First-principles data

[HSE06] (110) Co4CuGa5 surface (space group P4/mmm, tetragonal), 8.0 Å thin film (remark: doubtful): work function φ = 4.50 eV